Calculated properties

HSE06 gives cubic RuSe2 (space group Pa-3) a unit cell dimension a of 5.933 Å. Experimentally, it has a = 5.933 Å (pyrite). revPBE gives La2Zr2O7 (space group Fd-3m) a calculated band gap E_g of 4.1 eV. PBE gives L10 PtHg a ΔE_f of 0.0 eV per atom. OFR2 gives cubic AlP (remark: without LO-TO splitting) a highest Γ-point phonon frequency of 435 cm^-1. When it is measured, the zone-centre TO phonon is 54.3 meV, or 438 cm⁻¹.